tetragonal Y<sub>3</sub>PdZn<sub>2</sub> (space group P4/mmm), (110) surface plane, film 7.5 angstroms in thickness | r²SCAN | mean NN distance 2.975 Å | film thickness t from the outermost nuclear positions 5.007 Å | shortest interatomic distance 2.830 Å
monoclinic Ca<sub>2</sub>Cu<sub>2</sub>Ga (space group C2/c), (010) surface plane, film 11.1 angstroms in thickness | r²SCAN | mean NN distance 2.646 Å | film thickness t from the outermost nuclear positions 9.982 Å | shortest interatomic distance 2.358 Å
rock-salt InAs, (110) surface plane, film 8.0 angstroms in thickness | r²SCAN | mean NN distance 2.712 Å | film thickness t from the outermost nuclear positions 6.212 Å | shortest interatomic distance 2.711 Å
monoclinic AgCdInS<sub>3</sub> (space group Cm), (010) surface plane, film 6.1 angstroms in thickness | HSE | mean NN distance 2.445 Å | film thickness t from the outermost nuclear positions 4.614 Å | shortest interatomic distance 2.368 Å
Y5SiSe5 (space group C2/m), (100) surface, 12.1 Å film | r²SCAN | mean NN distance 2.815 Å | film thickness t from the outermost nuclear positions 10.58 Å | shortest interatomic distance 2.730 Å
PtPdZn<sub>4</sub>, (100) surface slab, ≈8-Å-thick layer with the outermost Zn substituted by Mg, indices in the ordered crystal's lattice basis | GGA-PBEsol | mean NN distance 2.678 Å | thickness between the outermost atoms 6.889 Å | nearest-neighbour distance from a substitution site to the rest of the slab 2.699 Å
monoclinic VNi<sub>2</sub>Te<sub>3</sub> (space group P2<sub>1</sub>/m), freestanding sheet, layer count 1 | r2SCAN+D3(BJ) | mean NN distance 2.486 Å | thickness between the outermost atoms 3.765 Å | lattice parameter a 3.613 Å | cell length b 10.45 Å
rhombohedral YTi<sub>6</sub>Sn<sub>4</sub> (space group R-3m), (10-11) surface plane, film 4.8 angstroms in thickness | r²SCAN | mean NN distance 2.686 Å | film thickness t from the outermost nuclear positions 2.893 Å | shortest interatomic distance 2.423 Å
orthorhombic InGa<sub>2</sub>AsSb<sub>2</sub> (space group Imm2), (010) surface plane, film 12.9 angstroms in thickness | HSE | mean NN distance 2.555 Å | film thickness t from the outermost nuclear positions 11.48 Å | shortest interatomic distance 2.440 Å
Mg2CdO3 (space group Cc), (010) surface, 15.1 Å film | HSE | mean NN distance 1.977 Å | film thickness t from the outermost nuclear positions 13.31 Å | shortest interatomic distance 1.861 Å
orthorhombic V<sub>5</sub>Ge (space group Cmmm), (010) surface plane, film 12.2 angstroms in thickness | r²SCAN | mean NN distance 2.540 Å | film thickness t from the outermost nuclear positions 10.27 Å | shortest interatomic distance 2.445 Å
tetragonal SrGa<sub>6</sub> (space group P4/nbm), (101) surface plane, film 11.9 angstroms in thickness | GGA-PBEsol | mean NN distance 2.671 Å | film thickness t from the outermost nuclear positions 10.79 Å | shortest interatomic distance 2.453 Å